TASK on r2SCAN geometries gives bulk GaAs (F-43m) in which 3.12% of the gallium sites are occupied by titanium (impurity density 6.9×10²⁰ cm⁻³) (periodic array of neutral dopants, at the undoped r2SCAN lattice, site symmetry -42m, no spin-orbit coupling) (remark: not checked against measurements; another form is close in energy, and other methods may prefer it) a magnetic moment per dopant of 1 μB, a magnetic moment on Ti of 0.99 μB and a magnetic moment on Ti's neighbors of -0.15 μB.

r2SCAN on r2SCAN+rVV10 geometries predicts that HfS2:Ta (space group P-3m1) with Ta substituting 4.17% of Hf, [Ta_Hf] = 6.2×10²⁰ cm⁻³ (bulk layered crystal, periodic array of neutral dopants, at the undoped r2SCAN+rVV10 lattice, site symmetry -3m, no spin-orbit coupling) (remark: not checked against measurements; another form is close in energy, and other methods may prefer it; its carriers are neither clearly free nor bound) has a magnetic moment per dopant of 0.96 μB, a magnetic moment on Ta of 0.37 μB and a magnetic moment on Ta's neighbors of 0.01 μB.